Computed values

Q: What does DFT-HSE06 give for Y at an interstitial site in Si-I (charge +2, spin 1/2, about C3v symmetry, nucleus: Si with 4 Si at 2.34 to 2.36 Å, 4.58 Å from the atom with the most spin, mean of 3 alike) (remark: rough, as it's sensitive to the k-mesh; the isotropic part lacks core polarization)?
A: The ²⁹Si HFC Axx (principal value of smallest magnitude) is -11.1 MHz, the ²⁹Si principal hyperfine coupling constant (intermediate in magnitude) is -11.1 MHz and the largest-magnitude principal component of A(²⁹Si) is -12.0 MHz.